Simulation summary

rutile TiO2 with 1 Sc for Ti and 1 Cl for O in 16 formula units, lowest arrangement found, stress-free, space group Cm, the ideal rutile cell's axes a ≤ b
functional: r2SCAN+rVV10
remark: not checked against measurements; the rutile cell can't hold a distortion that may lower it
cell parameter a: 4.648 angstrom
b-axis lattice constant: 4.648 angstrom
c lattice parameter: 2.983 angstrom
volume per formula unit: 32.20 Å^3
max(abs(α − 90°), abs(β − 90°), abs(γ − 90°)): 2.3 °

rock-salt MgO with 4 Be for Mg in 16 formula units, one quasi-random cell, (111) film clamped to the lattice of NbN, space group P1, pseudocubic axes a ≤ b ≤ c
functional: DFT (LDA)
remark: not checked against measurements; the rock-salt cell is probably only metastable; the rock-salt cell is far from its ideal form; for one orientation of the dopants; the film keeps a shear from its dopants' order
cell parameter a: 4.226 angstrom
b-axis lattice constant: 4.228 angstrom
c lattice parameter: 4.426 angstrom

B1-phase GaN with Fe occupying 4.17% of cation sites, stress-free, one quasi-random Ga46Fe2N48 cell
functional: DFT (r2SCAN)
remark: not checked against measurements
unit-cell parameter a: 4.221 angstrom

Zn/Mo co-doped zinc-blende GaN (37.5% Zn and 12.5% Mo, as fractions of cation sites), stress-free, one quasi-random Ga24Zn18Mo6N48 cell
functional: DFT (r2SCAN)
remark: not checked against measurements
unit-cell parameter a: 4.572 angstrom

AlN:Zr with compensating cation vacancies, layered hexagonal with the layers fixed flat, cation-site fractions 6.25% Zr and 2.08% vacant, clamped to the wurtzite phase's (0001) plane at -3% biaxial strain, one quasi-random Al44Zr3N48 cell
functional: DFT (r2SCAN)
remark: not checked against measurements
unit-cell parameter a: 3.058 angstrom
c-axis lattice constant: 4.690 angstrom

rock-salt ZnO co-doped with 16.7 at.% Li and 16.7 at.% Sc (cation basis), stress-free, one quasi-random Zn32Li8Sc8O48 cell
functional: r2SCAN+rVV10
remark: not checked against measurements
unit-cell parameter a: 4.267 angstrom

TiO2 (anatase, 16 f.u.) with Ti partially replaced by 2 In and 1 Mo, lowest arrangement found, stress-free, space group C2, the ideal anatase cell's axes a ≤ b
functional: DFT-PBEsol
remark: not checked against measurements
cell parameter a: 3.798 angstrom
b-axis lattice constant: 3.798 angstrom
c lattice parameter: 9.829 angstrom
volume per formula unit: 35.44 Å^3
max(abs(α − 90°), abs(β − 90°), abs(γ − 90°)): 0.1 °

wz-ZnO with Y and compensating vacancies on 4.17% and 2.08% of the cation lattice sites, respectively, stress-free, one quasi-random Zn45Y2O48 cell
functional: r2SCAN+rVV10
remark: not checked against measurements
unit-cell parameter a: 3.242 angstrom
c-axis lattice constant: 5.183 angstrom